{"compound": "low-density non-crystalline InGaZnO4 (mass density 5.53 g/cm³)", "system": "Ga atom (bonded to 4 O; 3.91 Å from the defect) at an O vacancy holding one H (charge +1; as H on metal; the missing O was bonded to 2 In, 1 Ga and 1 Zn; nearest metals Ga at 1.8 Å, In at 2.2 Å, In at 2.6 Å, Zn at 3.6 Å and Zn at 3.7 Å)", "method": "DFT-r2SCAN", "remark": "such values missed their lab check; a learned potential made the glass; includes a lasting rearrangement of the glass", "quadrupole coupling C_Q of ⁷¹Ga [MHz]": 23.4, "field-gradient asymmetry η": 0.76}